Within transition-state theory on HSE06-D3(BJ)//r2SCAN+rVV10, the etch step (*Ge)GeCl3 + H(g) → *Ge• + GeHCl3(g) (H• breaking the last Ge-Ge back bond; once the site has reacted with 2 Cl2) on Ge(100)-(2×1), with one Cl on each dimer atom (1.28 nm² cell) (remark: this method missed its lab check on barriers; includes the strain of a crowded layer; semilocal DFT tends to lower or remove radicals' barriers) is found to have a log10 of the rate of crossing the barrier in s⁻¹ (from the gas at 1 Torr, per free site, 25 °C) of -0.5, a log10 of the rate of crossing the barrier in s⁻¹ (from the gas at 1 Torr, per free site, 250 °C) of 1.9 and a log10 of the rate of crossing the barrier in s⁻¹ (from the gas at 1 Torr, per free site, 600 °C) of 3.2.
An O atom (of a hydroxyl; neighbours Zn at 1.99 Å (which has 4 O), Zn at 2.01 Å (4 O), Zn at 2.02 Å (4 O); H at 0.995 Å; 1.0 Å from the defect) at interstitial H (charge +1; as a hydroxyl; nearest metals Zn at 2.5 Å, Zn at 2.5 Å, Zn at 2.5 Å, Zn at 2.6 Å and Zn at 2.7 Å) in a-InZnO (In:Zn = 1:3) (1 eV broadening, energy scale calibrated to ZnO's measured peak) was studied in LAK with a full core hole on r2SCAN geometries (remark: such values missed their lab check; a learned potential made the glass), where its onset of the O K-edge absorption (where the cross-section reaches 0.25 Mb) equals 533.96 eV, its centroid of the O K-edge absorption (over 528 to 548 eV) equals 539.61 eV, its peak energy of the O K-edge absorption (1st of 2 peaks) equals 536.3 eV and its peak energy of the O K-edge absorption (2nd of 2 peaks) equals 539.8 eV.
A C atom (in CH3O3S; bonded to 3 H and S) of reacted MeSO3H (split into CH3O3S (on Hf) and H (on O)) on hydroxylated monoclinic HfO2(-111) surface (2.3 terminal OH/nm², 2.3 bridging OH/nm²) (coverage 0.76 per nm²) was studied in r2SCAN ΔSCF on r2SCAN+rVV10 geometries (remark: not checked against measurements; other products may be lower), where its core-level C 1s binding-energy shift (relative to C bonded to 3 H and S in gaseous MeSO3H) equals -1.45 eV, its initial-state part of the C 1s shift (relative to C bonded to 3 H and S in gaseous MeSO3H) equals -0.34 eV and its final-state (screening) part of the C 1s shift (relative to C bonded to 3 H and S in gaseous MeSO3H) equals -1.11 eV.
Lanthanum at the aluminum position in alpha-Al2O3 (R-3c) (charge +1, spin 1/2, about C1 symmetry, nucleus: O with 4 Al at 1.88 to 2.22 Å and 1 O at 2.08 Å, with the most spin) was studied in HSE06, where its isotropic ¹⁷O hyperfine coupling a equals -60.4 MHz, its axial ¹⁷O hyperfine coupling b (A∥ = a + 2b) equals -83.4 MHz, its quadrupole coupling eQVzz/h of ¹⁷O equals -8.23 MHz, its field-gradient asymmetry η equals 0.40, its net spin on the atom (in its Voronoi cell) equals 0.505 electrons and its net s spin on the atom (in its PAW sphere) equals 0.011 electrons.
Within r2SCAN-D4//PBE0-D3(BJ), the gas-phase reaction SiMe3(NMe2) + NH3 → SiMe3(NH2) + HNMe2 (remark: not checked against measurements) is found to have a reaction enthalpy at 298 K of 0.0 kJ/mol.
Within LDA on r2SCAN+rVV10 geometries, a substrate-free film of 10 cation layers cut parallel to (11-20) from a wurtzite-type GaN crystal (P63mc) (at +2% biaxial strain, bare) (remark: not checked against measurements) is found to have a surface energy (mean of both faces, relative to the equally strained crystal) of 1.90 J/m², an energy relative to the bulk wurtzite (P63mc) phase without strain of 395.8 meV per cation, an energy of the equally strained crystal that it was cut from relative to the bulk wurtzite (P63mc) phase without strain of 42.4 meV per cation and a magnitude of the difference between its faces' vacuum levels of 0.00 eV.
the gas-phase dissociative ionization e⁻ + RhMe(CO)2 → RhMe(CO)⁺ + CO + 2 e⁻ was studied in PBE0-D3(BJ)//ωB97X-D3(BJ) (remark: not checked against measurements), where its thermochemical threshold energy at 0 K equals 9.37 eV.
A nitrogen monovacancy paired with antisite silicon on the nitrogen sublattice in beta-Si3N4 (on the N site with 3 Si neighbours at a mean 1.73 Å and the N site with 3 Si neighbours at a mean 1.74 Å, net spin 0 μB at charge +2 and 1 μB at charge +1, in a metastable form at charge +2) was studied in r2SCAN (remark: such barriers missed their lab check, and real ones can be far lower), where its classical capture barrier from the configuration-coordinate curves (hole capture at charge +1) equals 0.00 eV and its Marcus capture barrier (hole capture at charge +1) equals 0.01 eV.
Within r2SCAN-D4//ωB97X-D3(BJ), the gas-phase reaction WCl5 + Si(OCH3)(OSiH3)3 → W(OSi(OSiH3)3)Cl4 + CH3Cl (second reactant: a molecular model of a methoxy group; surface modeled: silica) (remark: not checked against measurements; strong spin-orbit coupling is left out) is found to have a reaction enthalpy at 298 K of -66.3 kJ/mol.
The reaction Hf(hfac)* + F* + Hhfac(g) → Hf(hfac)2* + HF(g) at a top Hf atom (originally bonded to 6 F) on amorphous HfOF2 (1.39 nm² cell) was studied in RPBE//r2SCAN+rVV10 (remark: not checked against measurements; a state may be metastable; crowded by its periodic images; one site of one small amorphous model), where its reaction energy of the ligand's uptake equals 0.99 eV.
the reaction RhCl3* + Si* → RhCl2* + SiCl* on Si-terminated MnP-type RhSi(011) (axes b < a < c) was studied in RPBE//rev-vdW-DF2 (remark: the saddle has no imaginary mode on a rigid slab; the barrier may be too low, as DFT didn't follow the whole path), where its activation barrier from the separately adsorbed reactants equals 0.28 eV.
the reaction [Cu(H2O)4]⁺ + NO2⁻ ⇌ [Cu(NO2)(H2O)3] + H2O in water (ligand, in any protonation state: nitrite) was studied in PBE0-D3(BJ)/SMD//B3LYP-D4 with 12 explicit outer waters (remark: the same calculation in ωB97M-V/SMD missed its lab check; the method's mean absolute error on like measurements is 2.2 log units), where its log10 of the binding constant at 25 °C equals 4.4.
Within r2SCAN+rVV10, the reaction Ru(EtCp)(dmpd) → Ru(EtCp)* + dmpd* (Ru(EtCp)(dmpd) = (2,4-dimethylpentadienyl)(ethylcyclopentadienyl)ruthenium) at a full inhibitor layer of aniline (bound by aniline → C6H6N* + ½ H2; 4.5 per nm²), less one molecule per cell, on pristine TiN(100) (1.78 nm² cell) (remark: not checked against measurements; a structure isn't fully relaxed; from a constrained structure, not a true saddle; the inhibitors move aside, over an unknown barrier) is found to have a transition-state energy (relative to the separated reactants) of 3.57 eV and a shift of the transition-state energy by the inhibitor (inhibited less uninhibited surface, each at its best site) of 3.49 eV.
a ferroelectric o-phase (Pca21) Hf0.5Zr0.5O2 (111) layer between two grounded Ru (0001) contacts (6 cation planes thick, ordered alloy, hcp Ru strained to fit the film, abrupt single-domain model, polarization counted from cubic fluorite, polarized from bottom to top, with one O vacancy just above cation plane 1 from the bottom (by its place in the cubic fluorite), on a site that is threefold in the bulk, one per 45 Å², neutral cell, planes counted from the interface that the polarization points away from) was studied in r2SCAN+rVV10 (remark: not checked against measurements), where its density of states at the Fermi level in cation plane 1 equals 0.15 per eV per cation, its density of states at the Fermi level in cation plane 2 equals 0.0061 per eV per cation, its density of states at the Fermi level in cation plane 3 equals 0.00027 per eV per cation, its density of states at the Fermi level in cation plane 4 equals 0.00036 per eV per cation, its density of states at the Fermi level in cation plane 5 equals 0.0065 per eV per cation and its density of states at the Fermi level in cation plane 6 equals 0.13 per eV per cation.
Within r2SCAN, an O atom (of a hydroxyl; neighbours Zn at 2.04 Å (which has 5 O), Zn at 2.05 Å (4 O), Ga at 2.11 Å (5 O); H at 0.974 Å; 0.97 Å from the defect) at interstitial H (charge -1; as a hydroxyl; nearest metals Zn at 2.5 Å, Zn at 2.6 Å, Zn at 2.7 Å, Ga at 2.8 Å and Ga at 2.8 Å) in amorphous In-Ga-Zn oxide (In:Ga:Zn = 1:3:6) (remark: such values missed their lab check; a learned potential made the glass; metals trap two of the electrons, and in HSE06 such forms are almost never as stable as charge +1) is found to have a quadrupole coupling C_Q of ¹⁷O of -5.90 MHz and a field-gradient asymmetry η of 0.40.
Within r2SCAN, an In atom (bonded to 5 O; 3.21 Å from the defect) at an O vacancy holding one H (charge +1; as H on metal; the missing O was bonded to 2 In and 1 Ga; nearest metals In at 2.0 Å, Ga at 2.0 Å, In at 2.1 Å, Ga at 3.0 Å and In at 3.5 Å) in amorphous InGaZnO4 of low density (5.24 g/cm³) (remark: not checked against measurements; a learned potential made the glass; without the cell's charged background, about 0.2 eV higher per unit of positive charge; with the core hole its sign may differ) is found to have an initial-state In 1s binding-energy shift (relative to its element's mean in the defect-free film) of 0.38 eV and an initial-state In 1s binding-energy shift (relative to the same atom without the defect) of 0.04 eV.
gaseous Fe(chd)(CO) (name: carbonyl(1,3-cyclohexadiene)iron) was studied in ωB97M-V//ωB97X-D3(BJ) (remark: not checked against measurements; spin-contaminated), where its adiabatic electron affinity equals 0.73 eV.
An O atom (bonded to 1 In, 1 Ga and 1 Zn; 1.55 Å from the defect) at interstitial H (charge -1; as a hydroxyl; nearest metals Ga at 2.3 Å, In at 2.4 Å, Ga at 2.6 Å, Zn at 2.6 Å and In at 2.6 Å) in amorphous multicomponent oxide with In, Ga and Zn cations in a mole ratio of 1:2:1 was studied in LAK on r2SCAN geometries (remark: such values missed their lab check; a learned potential made the glass; metals trap two of the electrons, and in HSE06 such forms are almost never as stable as charge +1; includes a lasting rearrangement of the glass), where its quadrupole coupling C_Q of ¹⁷O equals 3.98 MHz.
Si substituting for Ru at the Σ5 (310)[001] symmetric tilt grain boundary in CsCl-type RuAl (one solute atom per 0.84 nm²) was studied in RPBE (remark: not checked against measurements), where its segregation energy from a substitutional site in bulk RuAl (negative if bound) (most stable site) equals -1.63 eV.
Within rev-vdW-DF2, C2H2 on δ-Ni2Si(100), Ni-terminated, in the b < a < c axis setting is found to have a zero-point energy change on adsorption of 0.09 eV, a net Bader charge on the adsorbate of -1.33 e, a work function change on adsorption (one adsorbate per 1.05 nm²) of -0.35 eV and a highest harmonic wavenumber of the adsorbate of 3032 cm-1.
Within transition-state theory on r2SCAN+rVV10, trimethylaluminium adsorbed on a full inhibitor layer of butanethiol (bound by BuSH → C4H9S* + ½ H2; 5.7 per nm²) on bare Ru(0001) (1.57 nm² cell, gas at 10 Pa) (remark: not checked against measurements; with estimated vibrations) is found to have a log10 of the equilibrium fractional coverage by the intact molecule, ignoring reactions (250 °C) of -8.2.
Within PBE0-D3(BJ)//ωB97X-D3(BJ), dissociative ionization of gaseous SiF2(NH2)2 into SiF(NH2)2 + F⁺ + 2 e⁻ by electron impact (remark: not checked against measurements) is found to have a thermochemical threshold energy at 0 K of 24.23 eV.
The reaction [CH3S]* + MoCl5 → Cl* + [CH3S]MoCl4 at a full inhibitor layer of methanethiol (bound by MeSH → CH3S* + ½ H2; 7.8 per nm²) on pristine Mo(110) (1.54 nm² cell) was studied in rev-vdW-DF2//r2SCAN+rVV10 (remark: not checked against measurements; from a constrained structure, not a true saddle), where its transition-state energy (relative to the separated reactants) equals -0.13 eV.
Within r2SCAN ΔSCF on r2SCAN+rVV10 geometries, an N atom (in C6H17N3Si; bonded to 2 C and Si) of reacted SiH(NMe2)3 (split into C6H18N3Si (on W) and H (on W)) on bare W(110) (coverage 0.88 per nm²) (remark: not checked against measurements; other products may be lower) is found to have an initial-state part of the N 1s shift (relative to N bonded to 2 C and Si in gaseous SiH(NMe2)3, after adding the adsorbate-free surface's work function) of 1.58 eV.
Within ωB97M-V//ωB97X-D3(BJ), the gas-phase ion-pair formation e⁻ + SiF3(OtBu) → SiF3⁻ + OtBu⁺ (rearranged) + e⁻ (remark: not checked against measurements) is found to have a thermochemical threshold energy at 0 K of 8.82 eV.
Within r2SCAN+rVV10, polar orthorhombic HfO2 (space group Pca2_1) with 3.12% of the cations replaced by La and 3.12% by Ta (stress-free, one quasi-random Hf30LaTaO64 cell) is found to have a mean static permittivity (at fixed strain) of 21.9, a static permittivity along the long axis a (at fixed strain) of 19.4, a static permittivity along b (at fixed strain) of 23.9 and a static permittivity along the polar axis c (at fixed strain) of 22.3.
Within RPBE//r2SCAN+rVV10, the reaction O-Sn(NMe2)3* → O-SnH(NMe2)2* + MeN=CH2 (β-hydride elimination; following O-H* + Sn(NMe2)4 → O-Sn(NMe2)3* + HNMe2; the grafted Sn is bonded to one O of the surface) on alpha-cristobalite SiO2 (101) surface, single silanol coverage 4.9 /nm² (1.63 nm² cell) (remark: not checked against measurements) is found to have an activation barrier of 2.23 eV.
gaseous Zr(OMe)2 (name: dimethoxozirconium) was studied in B2GP-PLYP-D3(BJ)//ωB97X-D3(BJ) (remark: not checked against measurements; a ground state's spin is unsure), where its vertical ionization energy equals 5.90 eV, its adiabatic ionization energy equals 5.66 eV and its adiabatic electron affinity equals 0.65 eV.
Within PBEsol, interstitial B at the metastable form of the Σ5 (310)[001] symmetric tilt grain boundary in θ-CuAl2 (one solute atom per 0.91 nm²) (remark: not checked against measurements) is found to have a Rice-Wang change in the work of separation per solute atom (negative if embrittling) (solute at its most stable site on either fracture surface) of 0.14 eV.
the decomposition of the BO adsorbate to B and O adatoms on mixed Al/Rh-terminated RhAl(110) was studied in harmonic transition-state theory on r2SCAN+rVV10//rev-vdW-DF2 (remark: the same calculation in rev-vdW-DF2 missed its lab check on barriers), where its log10 of the forward rate constant in s⁻¹ (200 °C) equals -8.1, its log10 of the forward rate constant in s⁻¹ (300 °C) equals -4.7, its log10 of the forward rate constant in s⁻¹ (400 °C) equals -2.3 and its log10 of the backward rate constant in s⁻¹ (300 °C, per site at unit coverages) equals 4.6.
Within PBEsol + non-self-consistent spin-orbit coupling on rescaled r2SCAN geometries, a substrate-free layer, 2.41 nm thick, parallel to the (0001) plane of WC (P-6m2) (17 atomic layers, both faces W-terminated, 300 K, current along [11-20]) (remark: not checked against measurements) is found to have a ballistic conductance per width (Fermi level shifted by -0.2 eV) of 13.0 G₀/nm, a ballistic conductance per width (Fermi level shifted by -0.1 eV) of 11.3 G₀/nm, a ballistic conductance per width (Fermi level shifted by +0.1 eV) of 9.90 G₀/nm and a ballistic conductance per width (Fermi level shifted by +0.2 eV) of 8.91 G₀/nm.
Germanium at the zirconium position in t-ZrO2 was studied in r2SCAN with HSE06 band edges (remark: the host's gap may be too narrow; the carriers probably lie mostly on the host's atoms), where its transition level above valence band (0/-2) equals 4.39 eV and its transition level below conduction band (0/-2) equals 1.32 eV.